DFT results

orthorhombic C5H5BrClN [Pca21] was studied in r²SCAN+rVV10, where its DOS effective mass md* of the conduction band equals 4.8 mₑ, its effective density of states in the conduction band at 300 K equals 2.6e+20 cm^-3, its energy separation to the next conduction band equals 0.00 eV, its hole effective mass equals 6.9 mₑ, its hole density-of-states effective mass equals 9.3 mₑ and its effective valence band density of states (300 K) equals 7.2e+20 cm^-3.

monoclinic C6H16Cl2N2O3 [P21] was studied in r²SCAN+rVV10, where its DOS effective mass md* of the conduction band equals 10 mₑ, its effective density of states in the conduction band at 300 K equals 8e+20 cm^-3, its energy separation to the next conduction band equals 0.00 eV, its hole effective mass equals 11 mₑ, its hole density-of-states effective mass equals 8.0 mₑ and its effective valence band density of states (300 K) equals 5.6e+20 cm^-3.

Within r²SCAN, orthorhombic NaLaSiO4 [Pnma] is found to have a DOS effective mass md* of the conduction band of 0.75 mₑ, an effective density of states in the conduction band at 300 K of 1.6e+19 cm^-3, an energy separation to the next conduction band of 0.35 eV, a hole effective mass of 3.3 mₑ, a hole density-of-states effective mass of 5.4 mₑ and an effective valence band density of states (300 K) of 3.1e+20 cm^-3.

Within r²SCAN+rVV10, rhombohedral CsIClF [R3m] is found to have a DOS effective mass md* of the conduction band of 2.2 mₑ, an effective density of states in the conduction band at 300 K of 8e+19 cm^-3, an energy separation to the next conduction band of 3.20 eV, a hole effective mass of 2.1 mₑ, a hole density-of-states effective mass of 5.7 mₑ and an effective valence band density of states (300 K) of 3.5e+20 cm^-3.